{"compound": "Ca2ZrRuO6", "space_group": "Fm-3m, #225", "method": "SCAN", "near-Fermi-level density of states (DOS, window half-width ≈ 0.2 eV) [states/eV per atom]": 0.577, "maximum spin magnetic moment on a single atom [Bohr magnetons]": 0.000}
{"compound": "ZrTiSiGe", "space_group": "Pmm2, #25", "system": "-1.5% uniaxial strain along [100]", "method": "WC", "near-Fermi-level density of states (DOS, window half-width ≈ 0.2 eV) [states/eV per atom]": 0.514, "Fermi velocity averaged over the Fermi surface [10⁵ m/s]": 3.806}
{"compound": "fcc molybdenum", "method": "r²SCAN", "near-Fermi-level density of states (DOS, window half-width ≈ 0.2 eV) [states/eV per atom]": 1.159, "Fermi velocity averaged over the Fermi surface [10⁵ m/s]": 5.609, "ΔE vs. BCC [meV per atom]": 485.4}
{"compound": "Ni3Cu3Sn2", "space_group": "Pmm2", "system": "+1.5% shear strain between [010] and [001]", "method": "PBE", "near-Fermi-level density of states (DOS, window half-width ≈ 0.2 eV) [states/eV per atom]": 0.541, "ΔE vs. the undeformed cell [meV per atom]": 0.372, "shear stress τ [GPa]": 0.582}